1. ordered Hf0.5Zr0.5O2 (space group Pc, #7), scandium–vacancy complex (Sc_{Hf}–V_{O}), on the O site with 2 Hf + 1 Zr neighbours at a mean 2.11 Å, net spin 0 μB at charge +1 and 1 μB at charge 0: r²SCAN (remark: the host also self-traps holes; such barriers missed their lab check, and real ones can be far lower) classical hole-capture energy barrier from the crossing of the configuration-coordinate curves, initial charge 0 1.27 eV, Marcus barrier for valence-band hole capture by the 0 charge state 1.22 eV
2. hexagonal La2O3 (space group P-3m1, #164), carbon incorporated on the lanthanum sublattice, net spin 1 μB at charge 0 and 0 μB at charge -1, in a metastable form at charge 0: HSE (remark: it has rearranged away from the named sites; one charge is never the lowest (negative U); one vibration describes it poorly; the host also self-traps holes; such barriers missed their lab check, and real ones can be far lower) classical hole-capture energy barrier from the crossing of the configuration-coordinate curves, initial charge -1 0.16 eV, Marcus barrier for valence-band hole capture by the -1 charge state 0.07 eV
3. wurtzite AlN, tantalum incorporated on the aluminum sublattice, net spin 2 μB at charge 0 and 3 μB at charge -1: DD-r2SCAN (remark: the carrier changes its orbital on the way; from an extrapolated curve; such barriers missed their lab check, and real ones can be far lower) classical electron capture barrier at charge 0 from the configuration coordinate diagram 0.00 eV
4. alpha-Al2O3 (space group R-3c), interstitial Fe, net spin 2 μB at charge +2 and 3 μB at charge +1, in a metastable form at charge +2: HSE (remark: a lower electronic state was found; from an extrapolated curve; such barriers missed their lab check, and real ones can be far lower) classical hole-capture energy barrier from the crossing of the configuration-coordinate curves, initial charge +1 1.22 eV
5. zinc blende ZnTe, tin incorporated on the zinc sublattice, net spin 1 μB at charge +1 and 0 μB at charge 0: DD-r2SCAN (remark: such barriers missed their lab check, and real ones can be far lower) classical electron capture barrier at charge +1 from the configuration coordinate diagram 1.04 eV, Marcus activation energy for electron capture by the defect in charge state +1 1.05 eV, classical hole-capture energy barrier from the crossing of the configuration-coordinate curves, initial charge 0 1.04 eV, Marcus barrier for valence-band hole capture by the 0 charge state 0.72 eV
6. alpha-quartz SiO2 (space group P3_221, #154), germanium–vacancy complex (Ge_{Si}–V_{O}), net spin 1 μB at charge +1 and 0 μB at charge 0, in a metastable form at charge 0: HSE (remark: one charge is never the lowest (negative U); such barriers missed their lab check, and real ones can be far lower) classical electron capture barrier at charge +1 from the configuration coordinate diagram 1.28 eV, Marcus activation energy for electron capture by the defect in charge state +1 1.38 eV, classical hole-capture energy barrier from the crossing of the configuration-coordinate curves, initial charge 0 0.96 eV, Marcus barrier for valence-band hole capture by the 0 charge state 0.64 eV
7. Si2N2O (space group Cmc2_1, #36), copper incorporated on the silicon sublattice, net spin 2 μB at charge -1 and 1 μB at charge -2: DD-r2SCAN (remark: such barriers missed their lab check, and real ones can be far lower) classical hole-capture energy barrier from the crossing of the configuration-coordinate curves, initial charge -2 2.48 eV, Marcus barrier for valence-band hole capture by the -2 charge state 2.03 eV
8. α-GaN, zinc–vacancy complex (Zn_{Ga}–V_{Ga}), net spin 2 μB at charge 0 and 3 μB at charge -1, in a metastable form at charge 0: HSE (remark: the same atoms are lower as another defect; may be a broken-symmetry spin state; the spin is unsure; the carrier changes its orbital on the way; from an extrapolated curve; such barriers missed their lab check, and real ones can be far lower) classical hole-capture energy barrier from the crossing of the configuration-coordinate curves, initial charge -1 0.13 eV
9. ceria (CeO2) (space group Fm-3m), vacancy of O, net spin 0 μB at charge +2 and 1 μB at charge +1: r²SCAN (remark: depends on the cell's size; such barriers missed their lab check, and real ones can be far lower) classical electron capture barrier at charge +2 from the configuration coordinate diagram 0.02 eV, Marcus activation energy for electron capture by the defect in charge state +2 0.02 eV
10. beta-Si3N4, magnesium–titanium complex (Mg_{Si}–Ti_{Si}), net spin 0 μB at charge -2 and 1 μB at charge -3: DD-r2SCAN (remark: the pair isn't bound at some charges; such barriers missed their lab check, and real ones can be far lower) classical electron capture barrier at charge -2 from the configuration coordinate diagram 0.20 eV, Marcus activation energy for electron capture by the defect in charge state -2 0.18 eV
11. monoclinic Ga2O3, calcium–vacancy complex (Ca_{Ga}–V_{O}), on the O site with 3 Ga neighbours at a mean 1.91 Å and the Ga site with 6 O neighbours at a mean 2.00 Å, net spin 1 μB at charge +2 and 0 μB at charge +1, in a metastable form at charge +2: HSE (remark: the host also self-traps holes; such barriers missed their lab check, and real ones can be far lower) classical hole-capture energy barrier from the crossing of the configuration-coordinate curves, initial charge +1 0.17 eV
12. tetragonal GeO2, cobalt incorporated on the germanium sublattice, net spin 1 μB at charge 0 and 0 μB at charge -1: r²SCAN (remark: a lower electronic state was found; from an extrapolated curve; such barriers missed their lab check, and real ones can be far lower) classical hole-capture energy barrier from the crossing of the configuration-coordinate curves, initial charge -1 0.02 eV